DFT results

| formula | symmetry | case | functional | remark | result |
|---|---|---|---|---|---|
| GaAl2N3 | P3m1 | +2% uniaxial strain along [0001] | SevenNet-0 (machine-learned potential) | - | energy relative to the unstrained structure 4.729 meV atom⁻¹; uniaxial stress (+ tensile, − compressive) 6.890 GPa |
| LiAsF4 | C2/m, #12 | - | PBE+D3(BJ) | without LO-TO splitting | ω_max(Γ) 452 1/cm |